1. manganese nickel aluminum boride (Mn₂NiAl₂B₂) (space group #65): PBEsol D(E) averaged from about 0.2 eV below to about 0.2 eV above EF 0.488 states/eV per atom, spin polarization near EF 2.71 %, maximum atom-resolved spin moment 0.098 μ_B
2. intermetallic TiMo₅ (space group #164): PBEsol D(E) averaged from about 0.2 eV below to about 0.2 eV above EF 0.524 states/eV per atom
3. NbSrPS₂ (space group #123): r2SCAN D(E) averaged from about 0.2 eV below to about 0.2 eV above EF 0.324 states/eV per atom
4. intermetallic Fe₅Co₂Pd (space group #119), (001) biaxial strain, ε = +1.5%: PBEsol D(E) averaged from about 0.2 eV below to about 0.2 eV above EF 0.959 states/eV per atom, spin polarization near EF -59.93 %, maximum atom-resolved spin moment 2.669 μ_B, strain energy 2.142 meV/atom, average in-plane stress (tensile positive) 2.308 GPa